[DFT (r2SCAN)] Rb₂ScAlGe₂ [No. 115]: total magnetic moment per atom = 0.00 μ_B/atom
[DFT (r2SCAN)] PaAl₄ [No. 74]: total magnetic moment per atom = 0.00 μ_B/atom
[r2SCAN+rVV10] PbSnF8 [Pmma]: total magnetic moment per atom = 0.00 μ_B/atom
[DFT (r2SCAN)] Zr3Mn3BAs2 [P-62m]: total magnetic moment per atom = 0.92 μ_B/atom